We ran r2SCAN+rVV10 on a film of P4₂/mnm TaO₂(101) on Pnma SnSe(100), coincidence cell 2 (remark: this method failed a lab check: work of separation) and found that its interface separation energy is 0.575 J m-2.
We ran r2SCAN+rVV10 on a film of Fm3̄m CaSe(100) on P6₃mc BeO(101̄0) and found that its interface separation energy is 1.27 J m-2, its shortest film–substrate distance is 2.35 Å and its interfacial dipole energy is -0.534 eV.
When P-3m1 SrZn2As2(0001) on P42/nmc HfO2(101) is calculated with r2SCAN+rVV10, the interface separation energy is 0.810 J m-2, the shortest film–substrate distance is 2.01 Å and the interfacial dipole energy is 0.295 eV.
We ran r2SCAN+rVV10 on a film of F4̄3m BeTe(110) on P2₁3 ZrOS(110) and found that its interface separation energy is 1.16 J m-2, its shortest film–substrate distance is 1.59 Å and its interfacial dipole energy is 1.30 eV.
We ran r2SCAN+rVV10 on P63/mmc NiSb(10-10) on Fm-3m ZrN(100) and found that its interface separation energy is 1.41 J m-2, its shortest film–substrate distance is 2.90 Å and its interfacial contact potential is 2.57 eV.
We ran r2SCAN+rVV10 on a film of Fm3̄m Ac(111) on P6₃/mmc K₃Sb(0001) (remark: this method failed a lab check: work of separation) and found that its interface separation energy is 0.462 J m-2.
We ran r2SCAN+rVV10 on a film of P4/mbm Mo₃B₂(110) on F4̄3m ZnS(110) (remark: this method failed a lab check: work of separation) and found that its interface separation energy is 2.45 J m-2.
When a film of R3̄c NdAlO₃(112̄0) on I4/mcm Ba₃SiO₅(112) is calculated with r2SCAN+rVV10, the interface separation energy is 0.720 J m-2, the shortest film–substrate distance is 2.30 Å and the interfacial dipole energy is 2.55 eV.
When a film of P6₃mc BeO(101̄0) on P4₂/mnm MgH₂(101) is calculated with r2SCAN+rVV10, the interface separation energy is 1.58 J m-2, the shortest film–substrate distance is 1.48 Å and the interfacial dipole energy is -0.126 eV.
When a film of Fm3̄m KCl(100) on Pnma MgB₄(101) is calculated with r2SCAN+rVV10, the interface separation energy is 0.804 J m-2, the shortest film–substrate distance is 2.42 Å and the interfacial dipole energy is -0.643 eV.
We ran r2SCAN+rVV10 on a film of Fm3̄m NaBr(110) on Cmcm InVO₄(001) and found that its interface separation energy is 0.738 J m-2, its shortest film–substrate distance is 2.25 Å and its interfacial dipole energy is -0.00546 eV.
When Fm-3m NaI(100) on Pnma BaI2(001) is calculated with r2SCAN+rVV10, the interface separation energy is 0.293 J m-2, the shortest film–substrate distance is 3.14 Å and the interfacial dipole energy is -0.0563 eV.